{"compound": "amorphous Ga-Zn oxide (Ga:Zn = 1:5)", "system": "H atom (of a hydroxyl; nearest O at 0.991 and 1.76 Å; its O has Ga at 1.90 Å (which has 4 O), Zn at 2.19 Å (4 O), Zn at 2.41 Å (4 O)) at interstitial H (charge +1; as a hydroxyl; nearest metals Zn at 2.4 Å, Ga at 2.5 Å, Zn at 2.6 Å, Zn at 2.6 Å and Zn at 2.8 Å)", "method": "DFT-r2SCAN", "remark": "such values missed their lab check, which had only other elements; a learned potential made the glass; includes a lasting rearrangement of the glass", "C_Q(²H) [MHz]": 0.220, "EFG asymmetry parameter η": 0.00}
{"compound": "glassy InGaZnO4", "system": "H atom (neighbours Ga at 1.52 Å (which has 3 O); nearest O at 2.32 and 2.63 Å) at an O vacancy holding one H (charge -1; as H on metal; the missing O was bonded to 1 In, 1 Ga and 1 Zn; nearest metals Zn at 1.7 Å, In at 1.9 Å, Ga at 2.3 Å, Ga at 2.6 Å and Ga at 3.1 Å)", "method": "DFT-r2SCAN", "remark": "such values missed their lab check, which had only other elements; a learned potential made the glass; it may ionize in a larger cell; metals trap two of the electrons, and in HSE06 such forms are almost never as stable as charge +1", "C_Q(²H) [MHz]": 0.083, "EFG asymmetry parameter η": 0.05}
{"compound": "non-crystalline Ga-Zn oxide of metal composition Ga:Zn = 5:1", "system": "H atom (of a hydroxyl; nearest O at 0.972 and 2.20 Å; its O has Ga at 1.87 Å (which has 4 O), Ga at 2.19 Å (5 O)) at interstitial H (charge +1; as a hydroxyl; nearest metals Ga at 2.3 Å, Ga at 2.8 Å, Ga at 2.9 Å, Zn at 2.9 Å and Ga at 3.1 Å)", "method": "DFT-r2SCAN", "remark": "such values missed their lab check, which had only other elements; a learned potential made the glass", "C_Q(²H) [MHz]": 0.280, "EFG asymmetry parameter η": 0.06}
{"compound": "amorphous In-Ga-Zn oxide (In:Ga:Zn = 2:3:1)", "system": "H atom (neighbours Ga at 1.59 Å (which has 3 O), In at 1.99 Å (4 O); nearest O at 2.56 and 2.64 Å) at an O vacancy holding two H (charge 0; as two H on metals; the missing O was bonded to 2 In and 1 Ga; nearest metals Ga at 1.8 Å, In at 2.1 Å, In at 2.5 Å, Ga at 3.0 Å and Zn at 3.0 Å)", "method": "DFT-r2SCAN", "remark": "such values missed their lab check, which had only other elements; a learned potential made the glass", "C_Q(²H) [MHz]": 0.089, "EFG asymmetry parameter η": 0.09}